Simulation summary

DFT-r2SCAN run on low-density amorphous InGaZnO₄ (4.75 g/cm³), O atom (bonded to 3 In; 3.88 Å from the defect) at an O vacancy holding two H (charge 0; as two H on metals; the missing O was bonded to 2 In and 1 Ga; nearest metals Ga at 1.9 Å, In at 2.3 Å, In at 2.3 Å, In at 3.5 Å and Zn at 4.0 Å) (remark: not checked against measurements; a learned potential made the glass; with the core hole its sign may differ) finished: initial-state O 1s core-level binding energy shift relative to the O average in the defect-free film = -0.36 eV, initial-state contribution to the O 1s binding energy shift, referenced to the same atom with no defect present = 0.10 eV